| formula | system | functional | remark | standard Gibbs free energy change at 25 °C [kJ mol⁻¹] |
|---|---|---|---|---|
| aqueous conversion of [Bi(NO3)(OH)(H2O)5]⁺ (distorted pentagonal bipyramidal, singlet, ligand bound by 1 O) to [Bi(NO3)(OH)(H2O)3]⁺ (square pyramidal, singlet, ligand bound by 1 O) | balanced by liquid water; ligand, in any protonation state: nitrate | r2SCAN-D4/SMD//B3LYP-D4 with no outer waters | not checked against measurements | -2.6 |
| the aqueous conversion of [Mn(C2H3O2)2(H2O)3] (distorted octahedral, sextet, ligand bound by 3 carboxyl O) to [Mn(C2H3O2)2(H2O)4] (octahedral, sextet, ligand bound by 2 carboxyl O) | balanced by liquid water; ligand, in any protonation state: acetate | r2SCAN-D4/SMD//B3LYP-D4 with no outer waters | not checked against measurements | 1.8 |
| aqueous conversion of [Ru(HO2)2(H2O)4]²⁺ (octahedral, triplet, ligand bound by 2 O, protonated at O ×2) to [Ru(HO2)2(H2O)4]²⁺ (octahedral, singlet, ligand bound by 2 O, protonated at O ×2) | ligand, in any protonation state: peroxide | LC-ωPBE-D3(BJ)/SMD//B3LYP-D4 with no outer waters | not checked against measurements; a ligand is largely a radical, so the oxidation state is only formal | -5.8 |
| the aqueous conversion of [Au(C10H13N2O8)(OH)]³⁻ (linear, singlet, ligand bound by 1 carboxyl O, protonated at amine N) to [Au(C10H12N2O8)]³⁻ (linear, singlet, ligand bound by 2 carboxyl O) | balanced by liquid water; ligand, in any protonation state: ethylenediaminetetraacetate | PBE0-D3(BJ)/SMD//B3LYP-D4 with no outer waters | not checked against measurements | 9.8 |
| aqueous conversion of [TiO(C2H3NO2)(OH)2]²⁻ (distorted square pyramidal, singlet, ligand bound by 1 O on N and 1 carbonyl O) to [TiO(C2H4NO2)(OH)3]²⁻ (octahedral, singlet, ligand bound by 1 O on N and 1 carbonyl O, protonated at amide N) | balanced by liquid water; ligand, in any protonation state: acetohydroxamate | LC-ωPBE-D3(BJ)/SMD//B3LYP-D4 with no outer waters | not checked against measurements | 26.4 |
| aqueous conversion of [Sr(C2H7O7P2)(H2O)7]⁺ (capped square antiprismatic, singlet, ligand bound by 2 phosphoryl O, protonated at alcohol O and phosphoryl O ×3) to [Sr(C2H7O7P2)(H2O)6]⁺ (dodecahedral, singlet, ligand bound by 1 alcohol OH and 1 phosphoryl O, protonated at coordinated alcohol O and phosphoryl O ×3) | balanced by liquid water; ligand, in any protonation state: 1-hydroxyethane-1,1-diphosphonate | ωB97M-V/SMD//B3LYP-D4 with no outer waters | not checked against measurements | -9.2 |
| aqueous conversion of [Fe(C4H2O4)(H2O)4]⁺ (octahedral, sextet, ligand bound by 2 carboxyl O) to [Fe(C4H3O4)(OH)(H2O)3]⁺ (octahedral, sextet, ligand bound by 2 carboxyl O, protonated at carboxyl O) | balanced by liquid water; ligand, in any protonation state: maleate | PBE0-D3(BJ)/SMD//B3LYP-D4 with no outer waters | not checked against measurements | 10.6 |
| aqueous conversion of [TiO(C6H5NO2)(H2O)4]²⁺ (distorted octahedral, singlet, ligand bound by 1 carboxyl O, protonated at ring N) to [Ti(C6H5NO2)(OH)2(H2O)3]²⁺ (octahedral, singlet, ligand bound by 1 carboxyl O, protonated at ring N) | balanced by liquid water; ligand, in any protonation state: picolinate | PBE0-D3(BJ)/SMD//B3LYP-D4 with no outer waters | not checked against measurements | -1.6 |
| aqueous conversion of [Cd(C3H4N2)2(H2O)4]²⁺ (octahedral, singlet, ligand bound by 2 ring N, protonated at ring N ×2) to [Cd(C3H4N2)2(H2O)5]²⁺ (pentagonal bipyramidal, singlet, ligand bound by 2 ring N, protonated at ring N ×2) | balanced by liquid water; ligand, in any protonation state: pyrazole | LC-ωPBE-D3(BJ)/SMD//B3LYP-D4 with no outer waters | not checked against measurements | 13.0 |
| the aqueous conversion of [LaBr(H2O)7]²⁺ (square antiprismatic, singlet) to [LaBr(H2O)6]²⁺ (capped octahedral, singlet) | balanced by liquid water | PBE0-D3(BJ)/SMD//B3LYP-D4 with no outer waters | not checked against measurements | 2.0 |
| aqueous conversion of [TiO(H3SiO4)2(OH)2]²⁻ (distorted square pyramidal, singlet, ligand bound by 2 O, protonated at O ×6) to [TiO(H2SiO4)(H3SiO4)(OH)]²⁻ (tetrahedral, singlet, ligand bound by 2 O, protonated at O ×5) | balanced by liquid water; ligand, in any protonation state: silicate | ωB97M-V/SMD//B3LYP-D4 with no outer waters | not checked against measurements | -1.1 |
| the aqueous conversion of [WF3(OH)3]²⁻ (octahedral, triplet) to [WOF3(OH)]²⁻ (square pyramidal, singlet) | balanced by liquid water | LC-ωPBE-D3(BJ)/SMD//B3LYP-D4 with no outer waters | not checked against measurements | 94.0 |
| aqueous conversion of [TeO(C2HO4)2(OH)3]⁻ (octahedral, singlet, ligand bound by 2 carboxyl O, protonated at carboxyl O ×2) to [TeO(C2O4)2(OH)]⁻ (octahedral, singlet, ligand bound by 4 carboxyl O) | balanced by liquid water; ligand, in any protonation state: oxalate | ωB97M-V/SMD//B3LYP-D4 with no outer waters | not checked against measurements | -28.6 |
| aqueous conversion of [Sn(C6H4O2)2]²⁻ (distorted seesaw, singlet, ligand bound by 4 phenolic O) to [Sn(C6H4O2)2(H2O)]²⁻ (seesaw, singlet, ligand bound by 3 phenolic O) | balanced by liquid water; ligand, in any protonation state: catecholate | ωB97M-V/SMD//B3LYP-D4 with no outer waters | not checked against measurements | 27.1 |
| aqueous conversion of [Zr(C2H3O2)2(H2O)4]²⁺ (dodecahedral, singlet, ligand bound by 4 carboxyl O) to [Zr(C2H3O2)2(H2O)5]²⁺ (tricapped trigonal prismatic, singlet, ligand bound by 4 carboxyl O) | balanced by liquid water; ligand, in any protonation state: acetate | LC-ωPBE-D3(BJ)/SMD//B3LYP-D4 with no outer waters | not checked against measurements | 21.8 |
| the aqueous conversion of [TaO(C5H7O2)2(OH)] (distorted octahedral, singlet, ligand bound by 4 carbonyl O) to [TaO(C5H7O2)(C5H8O2)(OH)2] (octahedral, singlet, ligand bound by 3 carbonyl O, protonated at carbonyl O) | balanced by liquid water; ligand, in any protonation state: acetylacetonate | ωB97M-V/SMD//B3LYP-D4 with no outer waters | not checked against measurements | 26.2 |